Task: estimate the DD-RSH-CAM result for hydrogen at the oxygen position (H_O) in A-lanthanum oxide (on the 1a site with 6 La + 6 O neighbours at a mean 2.94 Å) (remark: r2SCAN misplaces the host's 4f levels; a less sure level; may be too shallow; the host's gap may be too wide; this method missed its lab check).
Answer: (0/+1) thermodynamic transition level above the valence band edge 5.58 eV and (0/+1) thermodynamic transition level below the conduction band edge 0.70 eV

Task: estimate the HSE06 on r²SCAN geometries result for an In atom (bonded to 5 O at 2.06 to 2.21 Å) in amorphous In-Ga-Zn oxide (In:Ga:Zn = 4:1:1) (defect-free, quenched sample 1) (remark: such values missed their lab check, which had only other elements; a learned potential made the glass).
Answer: ¹¹⁵In quadrupolar coupling constant C_Q -265 MHz

Q: What does HSE06 give for the magnesium–carbon complex (Mg_Hf–C_O) in ferroelectric orthorhombic hafnium oxide (in its lowest form at each charge) (remark: not checked against measurements)?
A: The linear strain dependence of the formation energy under in-plane biaxial tension on (001), defect charge +4, Fermi level pinned at the valence band edge is -186 meV/% and the strain sensitivity of the charged-state formation energy at the VBM, q = +4, uniaxial tensile stress along [100], signed per unit tensile strain is -116 meV/%.

Task: estimate the HSE06 result for wurtzite AlN with Sc on 50% of the cation sites, with the dopants filling adjacent basal planes in turn (stress-free, Al24Sc24N48 cell, single domain).
Answer: piezoelectric constant e33 1.73 C/m², piezoelectric constant e31 -0.54 C/m², piezoelectric constant e15 -0.31 C/m² and piezoelectric stress constant e31,f of a clamped thin film -1.54 C/m²

Q: What does scalar-relativistic CCSD(T) give for an isolated pair of neutral Ca and Hg atoms (lowest electronic state found, relative to the separate atoms) (remark: not checked against measurements)?
A: The interaction energy at a separation of 3 Å is 0.201 eV and the interaction energy at a separation of 3.25 Å is 0.050 eV.

Task: estimate the HSE06 on r²SCAN+rVV10 geometries result for a vertical heterostructure of WS₂, MoS₂ and WS₂ monolayers stacked AbA BaB AbA from the bottom up (sites lettered from the bottom, anions in capitals, strained to a common lattice) (remark: not checked against measurements).
Answer: fraction of the CBM state localized on layer 2 from the bottom 100 % and fraction of the CBM state localized on layer 3 from the bottom 0.00 %

Task: estimate the r²SCAN+rVV10 result for XeF2 adsorbed on amorphous Al2O3 with 7.2 OH per nm² (coverage 0.90 per nm², intact) (remark: one small patch, and a learned potential made the glass; the surface is metastable, as it has a lower form; at best metastable, as a reacted form is lower in r2SCAN+rVV10).
Answer: distortion energy of the surface on adsorption 0.43 eV, adsorbate contribution to the deformation energy 0.16 eV, adsorbate-slab interaction energy, excluding deformation energies -1.51 eV, non-local van der Waals contribution to the adsorption energy -0.26 eV, ΔZPE of adsorption 0.03 eV and maximum harmonic frequency of the adsorbate 560 cm-1

Q: What does r²SCAN + Boltzmann transport with a constant mean free path give for hexagonal lead tantalum sulfide (PbTaS₂) (P6₃/mmc, #194) (r2SCAN structure) (remark: not checked against measurements)?
A: The transverse orbital magnetoresistance Δρ/ρ at Bλ = 100 T nm (averaged over three axes) is 1.0 %, the transverse orbital magnetoresistance Δρ/ρ at Bλ = 1000 T nm (averaged over three axes) is 20 %, the orbital Δρ/ρ (B ∥ I, three-axis average, Bℓ = 100 T nm) is 0.49 % and the orbital Δρ/ρ (B ∥ I, three-axis average, Bℓ = 1000 T nm) is 5.6 %.